Computed values

calcium iridium oxide Ca2Ir2O7 (I41/amd, #141) by r²SCAN => DOS near EF (about ±0.4 eV) 0.649 states/eV per atom
silver bismuth tungsten oxide AgBiW2O8 (I-4, #82), neutral H in an interstitial position, cell size N_atoms = 24 by GGA-PBEsol (remark: doubtful: the cell isn't fully relaxed) => total magnetization of the cell 1 μ_B, max. atomic spin moment ms 0.346 μ_B
Sn5SSe4 (C2/m), (100) surface, 12.1 Å film by MS-PBEl (remark: doubtful: the cells may differ in a second way, such as a distortion that only some of them made, so their differences needn't come from the stated change) => IP 4.75 eV
calcium rhodium silicide CaRh2Si2 (I4/mmm, #139), (100) slab, film 8.1 angstroms in thickness by HSE => calculated energy band gap 0.00 eV
(110)-oriented PbClBr surface (Pnma, #62), film 7.8 angstroms in thickness by r2SCAN+rVV10 => calculated energy band gap 3.69 eV
(100)-oriented intermetallic Ir2Co surface (C2/m, #12), film 9.3 angstroms in thickness by BLYP => DOS near EF (about ±0.2 eV) 1.451 states/eV per atom, spin polarization near the Fermi level -14.59 %, max. atomic spin moment ms 1.572 μ_B
CaP2O4H4 (C2/c, #15), F on the O site (2-fold site), 1 out of 16 by HSE06+D3(BJ) => calculated widest band gap in the vicinity of the Fermi level 3.105 eV, calculated occupied-unoccupied gap 2.720 eV, total magnetization of the cell 1 μ_B, max. atomic spin moment ms 0.099 μ_B
(001)-oriented LaBrI2 surface (P21/m, #11), film 7.5 angstroms in thickness by GW (G0W0@r2SCAN) => calculated energy band gap 5.69 eV